Task: estimate the r²SCAN result for interstitial N at the (113) twin boundary in C54 TiSi2 (1.4 solute atoms per nm², with a the shortest axis and c the longest) (remark: not checked against measurements).
Answer: segregation energy from the same sort of site in bulk TiSi2 (negative if bound) (most stable site) -1.83 eV